Simulation summary

In-Ga-Zn oxide (amorphous, 3:2:1 metal atomic ratio), O atom (bonded to 3 In; 3.72 Å from the defect) at an O vacancy holding two H (charge 0; as two H on metals; the missing O was bonded to 2 In and 1 Zn; nearest metals In at 2.0 Å, Zn at 2.3 Å, In at 2.4 Å, Ga at 2.8 Å and Ga at 3.4 Å)
functional: r2SCAN meta-GGA
remark: not checked against measurements; a learned potential made the glass; with the core hole its sign may differ
O 1s binding energy shift without final-state effects, relative to the O average in the defect-free film: -0.28 eV
ΔEB(O 1s, initial state) with respect to the same site in the defect-free cell: 0.32 eV